First-principles data

Task: estimate the RPBE//rev-vdW-DF2 result for Cu(P(CH3)3) adsorbed on Cu(111) (remark: the same calculation in rev-vdW-DF2 missed its lab check).
Answer: formation energy (against Cu(s), CH4(g), PH3(g) and H2(g)) 1.39 eV